{"formula": "ordered Ta0.5Nb0.5Ir3", "sg": "P-6m2", "case": "+3% isotropic strain within the (0001) plane", "xc": "TM", "DOS near EF (about ±0.2 eV) [states/eV per atom]": 0.397, "strain energy [meV/atom]": 55.64, "avg. in-plane stress (+ = tension) [GPa]": 18.81}
{"formula": "Ag4CuAuBi2Te8", "sg": "I-4m2", "xc": "GGA-PBEsol", "average volume per atom [Å3/atom]": 27}
{"formula": "Mg2Sc6O", "sg": "Fm-3m", "case": "-3.6% (001) biaxial strain, out-of-plane dimension fixed", "xc": "r2SCAN+D3(BJ)-ATM", "DOS near EF (about ±0.2 eV) [states/eV per atom]": 0.908, "strain energy [meV/atom]": 27.77, "avg. in-plane stress (+ = tension) [GPa]": -6.549}
{"formula": "Mg3PdAu5Zn3", "sg": "Imm2", "case": "+1% [100] uniaxial strain", "xc": "r2SCAN meta-GGA", "a [Å]": 4.515, "b-axis length [Å]": 13.47, "lattice parameter c [Å]": 6.380, "theoretical density [g/cm^3]": 11.64, "⟨dNN⟩ [Å]": 2.720, "minimum first-shell coordination distance d_min of Pd [Å]": 2.700}
{"formula": "NiGe2", "sg": "Cmce", "case": "+2% (010) biaxial strain, out-of-plane dimension fixed", "xc": "r2SCAN meta-GGA", "computed band gap Eg [eV]": 0.0}
{"formula": "MgHF", "sg": "Pmn21", "xc": "CHGNet 0.3.0 (machine-learned potential)", "average volume per atom [Å3/atom]": 11}
{"formula": "K2SrSb2O7", "sg": "I4/mmm", "xc": "MACE-MPA-0 (machine-learned potential)", "average volume per atom [Å3/atom]": 15}
{"formula": "VNb5Sn2", "sg": "P-4m2", "case": "+0.8% isotropic strain within the (100) plane", "xc": "r2SCAN meta-GGA", "remark": "doubtful: the cells may differ in a second way, such as a distortion that only some of them made, so their differences needn't come from the stated change", "DOS near EF (about ±0.2 eV) [states/eV per atom]": 1.267, "strain energy [meV/atom]": -0.647, "avg. in-plane stress (+ = tension) [GPa]": 1.333}
{"formula": "B2 FeRh", "sg": "Pm-3m", "experiment": "a = 2.987 Å (288 K, prepared by melting, X-ray diffraction)", "xc": "GGA-PBEsol", "theoretical density [g/cm^3]": 10.11, "⟨dNN⟩ [Å]": 2.568, "a [Å]": 2.966, "avg. 1NN shell distance (Fe site) [Å]": 2.685}
{"formula": "CV2", "sg": "P-3m1", "case": "+2% biaxial strain in the (11-20) plane", "xc": "HSE06 hybrid DFT", "remark": "doubtful: the average over energy may be far from the value at the Fermi level itself, and can even change the other way", "DOS near EF (about ±0.2 eV) [states/eV per atom]": 0.275}
{"formula": "ordered Cs0.5Rb0.5BaP", "sg": "P-4m2", "xc": "GGA-PBEsol", "directionally averaged hole effective mass (harmonic mean) [m_0]": 0.930, "G_Hill [GPa]": 7.48, "Young's modulus (Voigt–Reuss–Hill average) [GPa]": 20.28, "elastic modulus C11 [GPa]": 33.50, "elastic modulus C12 [GPa]": 23.50}
{"formula": "Eu3SnZnTe5", "sg": "R3m", "case": "1 GPa", "xc": "GGA-PBEsol", "magnetization M [μB/atom]": 2.1}
{"formula": "RhZn7", "sg": "Fm-3m", "xc": "DFT-LDA", "remark": "doubtful", "DOS near EF (about ±0.2 eV) [states/eV per atom]": 0.311}
{"formula": "Zn2Sc3AlO8", "sg": "R-3m", "xc": "DFT-LDA", "electron effective mass [m_0]": 0.37}
{"formula": "Fe2Pt3Pd2", "sg": "C2/m", "case": "parallel spins", "xc": "GGA-PBEsol", "maximum spin magnetic moment on a single atom [μB]": 3.014, "DOS near EF (about ±0.4 eV) [states/eV per atom]": 1.015, "spin polarization near EF [%]": -23.87}
{"formula": "Ca2MgNi4Al3", "sg": "P-4m2", "case": "+1.6% [001] uniaxial strain", "xc": "r2SCAN meta-GGA", "a [Å]": 4.200, "lattice parameter c [Å]": 9.790, "theoretical density [g/cm^3]": 4.040, "⟨dNN⟩ [Å]": 2.559, "minimum first-shell coordination distance d_min of Ni [Å]": 2.375, "first-shell Ni bond distance (max.) [Å]": 2.511}